DFT results

We ran r²SCAN+rVV10//rev-vdW-DF2 on Zr(CH3)Cp2 adsorbed on Al-terminated D023-ZrAl3(110) (remark: the same calculation in rev-vdW-DF2 missed its lab check) and found that its formation energy w.r.t. Zr(s) + CH4(g) + H2(g) is 10.29 eV.
When F on O's site in amorphous In-Ga-Zn oxide (In:Ga:Zn = 5:1:6) (at an O site originally bonded to Ga at 1.87 Å, Zn at 2.02 Å, Zn at 2.10 Å, Zn at 2.14 Å, Fermi level at the conduction band minimum, against ½F2 and ½O2) is calculated with DD-PBE0 (remark: a learned potential made the glass; not checked against measurements; one site in one model; may include the glass's own relaxation; includes a lasting rearrangement of the glass), the E_form, charge state +1 is -1.28 eV.
We ran optB88-vdW//rev-vdW-DF2 on NH2NH adsorbed on Ir(211) already carrying 9.1 NH adsorbates per square nanometre (slab cell with a surface area of 1.09 nm²) (remark: the same calculation in rev-vdW-DF2 missed its lab check on clean surfaces; the layer rearranges into a higher form than its reference, and a lower one may exist) and found that its E_f (vs. NH3(g), H2(g)) is 1.30 eV and its adsorption energy relative to that on the clean surface (positive = destabilized) is 1.20 eV.
We ran optB88-vdW//rev-vdW-DF2 on SiH3SiH2SiH2 adsorbed on Si-terminated tetragonal WSi2(112) precovered with 6.4 Br per nm² (1.24 nm² cell) (remark: the same calculation in rev-vdW-DF2 missed its lab check on clean surfaces; the surface itself rearranges; the layer rearranges into a lower form than its reference) and found that its E_f (vs. SiH4(g), H2(g)) is 0.35 eV and its adsorption energy relative to that on the clean surface (positive = destabilized) is 1.44 eV.
When interstitial O in amorphous In-Zn oxide (In:Zn = 5:1) (at a site where it rests at charge 0 as a peroxide ion, with O bonded to In at 2.19 Å, In at 2.20 Å, In at 2.64 Å, and O bonded to In at 2.13 Å, In at 2.29 Å, Fermi level at the conduction band minimum, against ½O2) is calculated with DD-PBE0 (remark: a learned potential made the glass; not checked against measurements, and a related check on crystals missed; one site in one model), the E_form, charge state -2 is -0.91 eV.
We ran RPBE//rev-vdW-DF2 on CHC(ads) on (Al,Co)-terminated CoAl(110) with O preadsorbed at 6.6 nm⁻² (slab cell with a surface area of 0.91 nm²) (remark: the same calculation in rev-vdW-DF2 missed its lab check on clean surfaces) and found that its E_f (vs. CH4(g), H2(g)) is 2.95 eV and its adsorption energy relative to that on the clean surface (positive = destabilized) is -0.19 eV.
When interstitial O in amorphous In-Ga-Zn oxide (In:Ga:Zn = 10:1:1) (at a site where it rests at charge 0 as a peroxide ion, with O bonded to In at 2.17 Å, In at 2.21 Å, and O bonded to In at 2.16 Å, In at 2.24 Å, Fermi level at the conduction band minimum, against ½O2) is calculated with DD-PBE0 (remark: a learned potential made the glass; not checked against measurements, and a related check on crystals missed; one site in one model; includes a lasting rearrangement of the glass), the E_form, charge state 0 is 0.49 eV.
When Ni(CH2CHCH2)Cp adsorbed on Ni/Si-terminated NiSi(111) precovered with 2.6 N(CH3)2 per nm² (1.16 nm² cell) is calculated with rev-vdW-DF2 (remark: this method missed its lab check on clean surfaces), the ΔE_form vs. gas-phase CpNi(CH2CHCH2) is -1.27 eV.